Calculations on the nickel palladium antimonide NiPd2Sb2 in Ibam with r²SCAN yield an elastic constant C44 of 22.5 GPa, an elastic constant C55 of 32.4 GPa and an elastic constant C66 of 52.1 GPa.